Compound; Space group; Functional; Result
Br₅GaGe; Cc; r2SCAN+rVV10 shifted to the HSE06 gap; "threshold energy for direct absorption of 1 per micrometer 3.29 eV; computed optical absorption onset relative to Eg 0.10 eV; threshold energy for direct absorption of 10 per micrometer 3.71 eV; α_direct at λ = 589 nm 0.00 per μm; ideal solar conversion efficiency of a 0.5 micron thick PV cell without phonon-assisted absorption 2.2 %"
Ge₇Zr₁₀; P3̄1m; DFT (r2SCAN); average interband contribution to Im(ε) in the 800–2500 nm range 28
MgPdSn; F4̄3m; DFT (r2SCAN); formation energy from the elements -0.6 eV/atom
C₁₆H₁₃NO₅; P1̄; r2SCAN+rVV10; "avg. Bader charge (C) 0.19 e; avg. Bader charge (H) 0.09 e; avg. Bader charge (O) -0.91 e; avg. Bader charge (N) 0.38 e"